DFT results

Zn$_3$Ho (space group Pnma, orthorhombic) / PBEsol, Reuss's bound at 300 K / PBEsol-calculated K$_{Reuss}$ at 300 K: 80.4 GPa